Fe-Ga-Al compound Fe5GaAl2 (I4/mmm) / r²SCAN / density: 6.67 g/cm3 / cohesive energy per atom: 4.28 eV per atom / density of states at the Fermi level: 0.70 per eV per atom
Ti-V-Mo compound TiV6Mo5 (Cmmm) / r2SCAN+rVV10 / density: 8.06 g/cm3 / E_hull (compound itself excluded from the hull): 24 meV/atom / cohesive energy per atom: 5.47 eV per atom / density of states at the Fermi level: 0.90 per eV per atom